r2SCAN gives an O atom (bonded to 1 In, 1 Ga and 2 Zn at 1.91 to 2.13 Å) in non-crystalline InGaZnO4 formed by cooling at 3 kelvin per picosecond (defect-free, quenched sample 1) (remark: such values missed their lab check; a learned potential made the glass) a nuclear quadrupole coupling constant C_Q of ¹⁷O of -2.90 MHz and an asymmetry η_Q of the quadrupole coupling tensor of 0.39.